1. Nb₃Mo₄ (R3̄), W(Nb), site fraction 1/12: DFT-HSE06 substitution energy 0.10 eV
2. CdGePAs (C2), In substituting for Ge, 1 in 10: WC (remark: doubtful: it includes the strain energy of another functional's geometry) substitution energy 0.27 eV
3. Au5Sn (R32), Re substituting for Sn, 1 in 4: DFT-HSE06 (remark: doubtful) substitution energy 3.44 eV
4. NaTlS3 (Cm), Cl substituting for S (next to 2 S), 1 in 18: DFT (LDA) (remark: doubtful: it includes the strain energy of another functional's geometry) substitution energy -0.72 eV
5. stannite Cu₂ZnSiTe₄, Sc(Zn), site fraction 1/5: SevenNet-l3i5 (machine-learned potential) substitution energy -1.12 eV
6. Bi₂STeCl₂ (P3m1), I(Cl) (site 1 of 2), site fraction 1/8: rVV10 substitution energy 0.59 eV
7. Mg3Ag4Al (R-3m), Cd substituting for Al, 1 in 4: DFT-r2SCAN substitution energy 0.05 eV
8. TiMo₃Te₈ (Cm), Cl(Te) (site 1 of 4), site fraction 1/16: DFT-HSE06 (remark: doubtful: it includes the strain energy of another functional's geometry) substitution energy -1.41 eV
9. Hf₂Cr₃Si (P6₃/mmc), Zr(Hf), site fraction 1/12: optB88-vdW (remark: doubtful: it includes the strain energy of another functional's geometry) substitution energy 0.07 eV
10. α-TiCu₄, Mo(Ti), site fraction 1/6: DFT-r2SCAN substitution energy 2.14 eV
11. BaGe₂ (Pnma), Si(Ge) (site 1 of 3), site fraction 1/32: DFT-r2SCAN substitution energy 0.30 eV
12. Ba2SiO2S2 (P21/m), As substituting for S (5-fold site), 1 in 8: DFT-PBEsol substitution energy 3.15 eV